We ran r²SCAN on CuNi₂Ba₂ (P-3m1, no. 164) (spin-orbit: if heavy) and found that its logarithmic mean energy of the phonons that couple in r2SCAN, with any correction for spin-orbit coupling is 7.9 meV and its product of λ and the phonons' mean square energy is 27 meV².
When SnCoHo (Pnma, no. 62) is calculated with r²SCAN (remark: 4f moments left out), the magnetic moment is 0.00 μB/atom.